DFT results

crystal & space group & case & functional & density of electronic states g(E) within roughly 0.2 eV on either side of the Fermi level [states/eV per atom] & energy relative to the unstrained structure [meV per atom] & tension-positive uniaxial stress [GPa] \\
\hline
ZrTaSi2 & P21/m & -2.4% uniaxial strain along [001], other dimensions held & DFT-PBE & 0.447 & 7.864 & -6.611 \\